Calculated properties

According to MGGAC, EuNiSn3 [I4mm] has a N(E) within ~0.2 eV of EF of 0.408 states/eV per atom, a near-EF spin polarization of 24.88 % and a maximum local spin moment of 6.562 μB.
According to DFT-LDA, Na2LiNiH6 [Fm-3m] has a N(E) within ~0.2 eV of EF of 0.253 states/eV per atom, a VRH shear modulus G of 33.04 GPa, an isotropic Young's modulus in the Voigt–Reuss–Hill (VRH) scheme of 79.60 GPa, a C11 of 92.20 GPa, a C12 of 21.23 GPa and a C44 of 31.51 GPa.
According to r2SCAN-L, Ge3SiC2 [Cm] (at a pressure of 7.5 GPa) has a N(E) within ~0.2 eV of EF of 0.061 states/eV per atom.
According to PBEsol+SOC, RbMnSe2 [I-4m2] has a N(E) within ~0.2 eV of EF of 0.458 states/eV per atom, a maximum local spin moment of 3.675 μB and a magnitude of the largest atomic orbital magnetic moment of 0.039 μB.
According to DFT-LDA, Sr4Ag3Ga [Pmm2] (at the lattice parameters of Sr4Zn3Ga) has a N(E) within ~0.2 eV of EF of 0.684 states/eV per atom.
According to GGA-PBEsol, Ce2IrGe [P21/m] has a N(E) within ~0.2 eV of EF of 2.302 states/eV per atom, a near-EF spin polarization of 23.92 % and a maximum local spin moment of 0.227 μB.
According to HSE, Sc3TiO [Pm-3m] (remark: not the ground state) has a N(E) within ~0.2 eV of EF of 0.644 states/eV per atom and a near-EF spin polarization of -38.32 %.
According to N12, HfZrTi2N4 [R3m] has a N(E) within ~0.2 eV of EF of 0.363 states/eV per atom.
According to DFT-LDA, TiNi (nitinol) [P4/nmm] has a N(E) within ~0.2 eV of EF of 1.163 states/eV per atom and an average electron speed at the Fermi level of 2.334 10⁵ m/s.
According to r²SCAN, Sc3Zr3VBi2 [P-62m] has a N(E) within ~0.2 eV of EF of 0.894 states/eV per atom.
According to v2-sregTM, NiAl3 (nickel trialuminide) [Pmmm] (biaxially strained by -2.4% in the (010) plane) has a N(E) within ~0.2 eV of EF of 0.420 states/eV per atom and an average electron speed at the Fermi level of 7.058 10⁵ m/s.
At the r²SCAN level, Cd5Se3Te2 [C2/m] (at a pressure of 1.5 GPa) shows a N(E) within ~0.2 eV of EF of 0.165 states/eV per atom.